bare copper(111), reaction [C4H9S]* + AlH3(NMe3) → H* + [C4H9S]AlH2(NMe3) (AlH3(NMe3) = trihydrido(trimethylamine)aluminium) at a full inhibitor layer of butanethiol (bound by BuSH → C4H9S* + ½ H2; 6.1 per nm²), less one molecule per cell,, 10 Pa gas pressure, 1.48 nm² cell by transition-state theory on r2SCAN+rVV10 (remark: not checked against measurements; from a constrained structure, not a true saddle; the top may be a constrained point on the way into the layer; with estimated vibrations) -> Arrhenius parameter E<sub>a</sub> for the rate constant from the adsorbed state at 250 °C 0.32 eV, log₁₀ of the Arrhenius prefactor for the surface reaction starting from the adsorbed state, in s⁻¹, at 250 °C 12.1, log10 of the first-order rate constant for reaction of the adsorbed species, in s⁻¹, at 250 °C 9.0, log10(k<sub>rev</sub>/s⁻¹) at 250 °C 1.1, log10 of the reactive sticking coefficient at 250 °C -4.7
bare TiN(100), reaction Ru(tmm)(CO)3 → Ru(tmm)(CO)2* + CO* (Ru(tmm)(CO)3 = tricarbonyl(trimethylenemethane)ruthenium) at a full inhibitor layer of benzoic acid (bound by PhCOOH → C7H5O2* + ½ H2; 5.6 per nm²), 1.78 nm² cell, gas at 10 Pa by transition-state theory on optB88-vdW//r2SCAN+rVV10 (remark: not checked against measurements; a surface atom is drawn up, over an unknown barrier; from a constrained structure, not a true saddle; with estimated vibrations) -> Arrhenius parameter E<sub>a</sub> for the rate constant from the adsorbed state at 250 °C 6.91 eV, log10 of the first-order rate constant for reaction of the adsorbed species, in s⁻¹, at 250 °C -55.3, log10 of the reactive sticking coefficient at 250 °C -68.9
amorphous HfO2 with 6.7 OH per nm², tris(cyclopentadienyl)lanthanum adsorbed, 1.19 nm² cell by transition-state theory on ωB97M-V//r2SCAN+rVV10 (remark: not checked against measurements; one patch of a glass that a learned potential made) -> Arrhenius activation energy of molecular desorption at 250 °C 1.64 eV, log10 of the molecular desorption rate constant in s⁻¹ at 150 °C -0.9, log10 of the molecular desorption rate constant in s⁻¹ at 250 °C 2.8, log10 of the molecular desorption rate constant in s⁻¹ at 350 °C 5.4, log10 of the molecular desorption rate constant in s⁻¹ at 450 °C 7.2
bare Ru(10-10), bis(ethylcyclopentadienyl)ruthenium adsorbed on a full inhibitor layer of aniline (bound by aniline → C6H6N* + ½ H2; 3.3 per nm²), 0.92 nm² cell, gas at 10 Pa by transition-state theory on optB88-vdW//r2SCAN+rVV10 (remark: not checked against measurements; crowded by its periodic images; its electronic state is in doubt; r2SCAN+rVV10's magnetism here may be an artefact; with estimated vibrations) -> log10 of the fractional coverage of physisorbed or chemisorbed intact molecules in equilibrium with the gas at 250 °C, not counting reactions -2.9
bare tungsten(110), reaction Hf(MeCp)2Me(OMe) → C14H19HfO* + H* (by C-H scission; Hf(MeCp)2Me(OMe) = methoxo(methyl)bis(methylcyclopentadienyl)hafnium) at a full inhibitor layer of butanethiol (bound by BuSH → C4H9S* + ½ H2; 6.1 per nm²), less one molecule per cell,, 10 Pa gas pressure, 1.48 nm² cell by transition-state theory on r2SCAN+rVV10 (remark: not checked against measurements; an unconfirmed saddle; assumes that the H is carried off; the reference layer relaxed to a lower form; with estimated vibrations) -> base-10 logarithm of the per-site net rate in s⁻¹ at 150 °C, assuming no competing reactions -20.4, base-10 logarithm of the per-site net rate in s⁻¹ at 250 °C, assuming no competing reactions -17.3, base-10 logarithm of the per-site net rate in s⁻¹ at 350 °C, assuming no competing reactions -15.2
SiOCH model surface of methylated a-SiO<sub>2</sub> (2.8 Si-CH<sub>3</sub>/nm², 1.4 OH/nm²), reaction O-[C3H9Si]* + AlH3(NMe3) → O-AlH2(NMe3)* + [C3H9Si]H (AlH3(NMe3) = trihydrido(trimethylamine)aluminium) at a full inhibitor layer of (dimethylamino)trimethylsilane (bound by SiMe3(NMe2) + H* → SiC3H9* + C2H7N; 0.7 per nm²), 1.45 nm² supercell by ωB97M-V//r2SCAN+rVV10 (remark: not checked against measurements; an unconfirmed saddle; one patch of a glass that a learned potential made; the slab may have a lower form) -> transition-state energy relative to the separated reactants 0.22 eV, activation barrier from the adsorbed state 0.81 eV